Crystal; Case; Theory; Remark; Result
Si(111):H with one H per top Si; "etch step (*Si)2SiBr2 + Br2(g) → (*Si)SiBr3 + *SiBr (Br2 breaking the Si-Si back bond; once the site has reacted with 1 HBr), surface unit cell of 1.15 nm²"; rev-vdW-DF2//r²SCAN+rVV10; not checked against measurements; "adsorption energy of the reactant in the initial state, negative when bound -0.35 eV; ΔE (separated reactants → product, best site) -0.92 eV"
low-cristobalite SiO₂(101) with 4.9 single silanol groups per square nanometre; "reaction O-Hf(C5H5)(NMe2)2* + NH2 → O-Hf(C5H5)(NMe2)(NMeCH2)* + NH3 (hydrogen abstraction by a radical; following O-H* + HfCp(NMe2)3 → O-Hf(C5H5)(NMe2)2* + HNMe2; the grafted Hf is bonded to one O of the surface), surface cell area 1.63 nm²"; ωB97M-V//r²SCAN+rVV10; not checked against measurements; "ΔE_ads before reaction (negative if bound) -0.15 eV; E_rxn (separated products vs. separated reactants) -0.77 eV; reaction energy ΔE, separated reactants → separated products, at the most favorable site found -0.80 eV; reaction energy to the adsorbed product state, referenced to the separated reactants, before desorption -1.02 eV; product desorption energy 0.25 eV"